Simulation summary

Ni<sub>2</sub>Al<sub>3</sub> (P-3m1), point defect Pd<sub>Al</sub>, the lowest of the inequivalent sites; optB86b-vdW on r2SCAN geometries (remark: not checked against measurements); solution energy (against bulk Pd and bulk Al): 0.84 eV
bare Mo(110) surface, band of the C-O stretch of O bonded to C and two Mo (the higher in wavenumber of 2 such; one mode per cell) at the reacting site after the step CoCp(CO)2 → Co(C5H5)(CO)* + CO*, 1.1 nm² cell; rev-vdW-DF2 (remark: not checked against measurements; the product may have lower forms); infrared intensity (per cell, field normal to the surface): 13 km/mol